DFT (PBEsol) predicts that CaBiPO6 in P312 has a GH of 52.97 GPa, a Hill Young's modulus EH of 137.1 GPa, an elastic tensor component C11 of 256.0 GPa, an elastic tensor component C12 of 132.5 GPa and an elastic tensor component C13 of 50.60 GPa.
SevenNet-0 (machine-learned potential) gives ZrRuFePb in #216 a GH of 17.07 GPa, a Hill Young's modulus EH of 49.40 GPa, an elastic tensor component C11 of 157.9 GPa, an elastic tensor component C12 of 156.0 GPa, an elastic tensor component C44 of 52.26 GPa and a Poisson's ratio (Voigt–Reuss–Hill average) of 0.447.
PET-OMAD-S (machine-learned potential) gives Hf2TiC3 in I4/mmm a GH of 165.5 GPa, a Hill Young's modulus EH of 400.9 GPa, an elastic tensor component C11 of 447.7 GPa, an elastic tensor component C12 of 162.0 GPa, an elastic tensor component C13 of 86.57 GPa and an elastic tensor component C33 of 517.6 GPa.
SevenNet-l3i5 (machine-learned potential) predicts that IrCo2AlGa2 in I4mm has a GH of 56.59 GPa, a Hill Young's modulus EH of 155.7 GPa, a frequency of the highest optical mode at Γ in the computed cell of 332.4 cm-1, a ΔH_mix relative to IrCo2Al3 (P4/mmm) and IrCo2Ga3 (P4/mmm) of -1.943 meV per atom, a Poisson's ratio (Voigt–Reuss–Hill average) of 0.376 and a polycrystalline longitudinal sound velocity of 5.219 km/s.
SevenNet-l3i5 (machine-learned potential) predicts that KMgTlF4 in #107 has a GH of 18.62 GPa, a Hill Young's modulus EH of 48.09 GPa, an elastic tensor component C11 of 78.74 GPa, an elastic tensor component C12 of 25.69 GPa, an elastic tensor component C13 of 22.18 GPa and an elastic tensor component C33 of 54.49 GPa.
SevenNet-0 (machine-learned potential) gives Na3AgI3Br in #221 a GH of 8.07 GPa, a Hill Young's modulus EH of 21.27 GPa, an elastic tensor component C11 of 32.00 GPa, an elastic tensor component C12 of 13.20 GPa, an elastic tensor component C44 of 7.29 GPa and a Poisson's ratio (Voigt–Reuss–Hill average) of 0.318.
MACE-MPA-0 (machine-learned potential) gives Co5In3 in #229 a GH of 59.21 GPa, a Hill Young's modulus EH of 155.8 GPa, an elastic tensor component C11 of 176.7 GPa, an elastic tensor component C12 of 122.7 GPa, an elastic tensor component C44 of 99.39 GPa and a frequency of the highest optical mode at Γ in the computed cell of 249.3 cm-1.
PET-OMat-S (machine-learned potential) predicts that Pt5SnSb in P4/mmm has a GH of 50.62 GPa, a Hill Young's modulus EH of 138.2 GPa, an elastic tensor component C11 of 225.9 GPa, an elastic tensor component C12 of 149.0 GPa, an elastic tensor component C13 of 139.0 GPa and an elastic tensor component C33 of 233.4 GPa.
DFT (PBEsol) gives KBaAs in #216 a GH of 11.42 GPa, a Hill Young's modulus EH of 29.59 GPa, an elastic tensor component C11 of 45.36 GPa, an elastic tensor component C12 of 13.61 GPa and an elastic tensor component C44 of 9.13 GPa.
SevenNet-0 (machine-learned potential) predicts that Fe3Al2Si in #123 has a GH of 60.64 GPa, a Hill Young's modulus EH of 165.1 GPa, an elastic tensor component C11 of 265.1 GPa, an elastic tensor component C12 of 173.1 GPa, an elastic tensor component C13 of 171.7 GPa and an elastic tensor component C33 of 226.3 GPa.
PET-OMat-S (machine-learned potential) predicts that In2AlGa3P4Sb2 in Cm has a GH of 29.89 GPa, a Hill Young's modulus EH of 75.85 GPa, a frequency of the highest optical mode at Γ in the computed cell of 399.8 cm-1, a ΔH_mix relative to InGa2P2Sb (Cm) and InAl2P2Sb (Cm) of 8.675 meV per atom, a Poisson's ratio (Voigt–Reuss–Hill average) of 0.269 and a Vickers hardness (empirical model) of 4.514 GPa.
PET-OMat-S (machine-learned potential) gives HfV2WO10 in P4 a GH of 48.87 GPa, a Hill Young's modulus EH of 126.2 GPa, an elastic tensor component C11 of 215.0 GPa, an elastic tensor component C12 of 39.72 GPa, an elastic tensor component C13 of 49.08 GPa and an elastic tensor component C33 of 200.8 GPa.
PET-OMAD-S (machine-learned potential) gives TaMoN in #129 a GH of 160.1 GPa, a Hill Young's modulus EH of 409.1 GPa, an elastic tensor component C11 of 481.8 GPa, an elastic tensor component C12 of 286.6 GPa, an elastic tensor component C13 of 170.2 GPa and an elastic tensor component C33 of 548.5 GPa.
SevenNet-l3i5 (machine-learned potential) predicts that SrZrF6 in #225 has a GH of 17.27 GPa, a Hill Young's modulus EH of 46.24 GPa and a Poisson's ratio (Voigt–Reuss–Hill average) of 0.339.
PET-MAD-S 1.6 (machine-learned potential) predicts that MgCuAl in I4mm has a GH of 32.78 GPa, a Hill Young's modulus EH of 85.63 GPa, an elastic tensor component C11 of 104.5 GPa, an elastic tensor component C12 of 52.02 GPa, an elastic tensor component C13 of 67.08 GPa and an elastic tensor component C33 of 81.81 GPa.
SevenNet-0 (machine-learned potential) gives ZrV3Ru4 in Im-3m a GH of 36.68 GPa, a Hill Young's modulus EH of 103.9 GPa, a frequency of the highest optical mode at Γ in the computed cell of 216.2 cm-1, a ΔH_mix relative to VRu (Pm-3m) and ZrRu (Pm-3m) of 87.66 meV per atom, a Poisson's ratio (Voigt–Reuss–Hill average) of 0.417 and a polycrystalline longitudinal sound velocity of 5.310 km/s.
EAM (force field) gives TaW2Mo in #12 a GH of 123.3 GPa, a Hill Young's modulus EH of 320.5 GPa, a Poisson's ratio (Voigt–Reuss–Hill average) of 0.300, a polycrystalline longitudinal sound velocity of 5.118 km/s, a polycrystalline transverse sound velocity of 2.737 km/s and a Debye temperature from elastic wave velocities of 359.3 K.
DFT (PBEsol) predicts that Cs3Li3Sb2 in #166 has a GH of 4.90 GPa, a Hill Young's modulus EH of 13.08 GPa, an elastic tensor component C11 of 22.46 GPa, an elastic tensor component C12 of 8.39 GPa and an elastic tensor component C13 of 8.94 GPa.
SevenNet-0+D3(BJ) (machine-learned potential) predicts that Hg2SiS4 in I-42m has a GH of 11.57 GPa, a Hill Young's modulus EH of 30.87 GPa, an elastic tensor component C11 of 36.10 GPa, an elastic tensor component C12 of 22.00 GPa, an elastic tensor component C13 of 31.84 GPa and an elastic tensor component C33 of 55.39 GPa.
PET-OMat-S (machine-learned potential) gives Au10CoNi in #139 (remark: not the ground state) a GH of 14.39 GPa, a Hill Young's modulus EH of 41.72 GPa, an elastic tensor component C11 of 158.5 GPa, an elastic tensor component C12 of 117.2 GPa, an elastic tensor component C13 of 133.1 GPa and an elastic tensor component C33 of 144.7 GPa.
AM05 predicts that LiAlGe in #216 has a GH of 53.39 GPa, a Hill Young's modulus EH of 123.8 GPa, an elastic tensor component C11 of 122.8 GPa, an elastic tensor component C12 of 29.33 GPa, an elastic tensor component C44 of 58.33 GPa and a Poisson's ratio (Voigt–Reuss–Hill average) of 0.159.
PET-OMAD-S (machine-learned potential) gives Cu2InGaO4 in #12 a GH of 43.61 GPa, a Hill Young's modulus EH of 118.8 GPa, a Poisson's ratio (Voigt–Reuss–Hill average) of 0.362, a polycrystalline longitudinal sound velocity of 5.633 km/s, a polycrystalline transverse sound velocity of 2.619 km/s and a Debye temperature from elastic wave velocities of 380.8 K.
SevenNet-0 (machine-learned potential) predicts that IrPd3 in Pm-3m has a GH of 55.33 GPa, a Hill Young's modulus EH of 151.5 GPa, an elastic tensor component C11 of 230.1 GPa, an elastic tensor component C12 of 173.6 GPa, an elastic tensor component C44 of 86.62 GPa and a Poisson's ratio (Voigt–Reuss–Hill average) of 0.369.
PET-OMAD-S (machine-learned potential) predicts that scheelite-type KTcO4 in #88 has a GH of 10.68 GPa, a Hill Young's modulus EH of 27.59 GPa, an elastic tensor component C11 of 33.38 GPa, an elastic tensor component C12 of 15.91 GPa, an elastic tensor component C13 of 16.20 GPa and an elastic tensor component C33 of 34.93 GPa.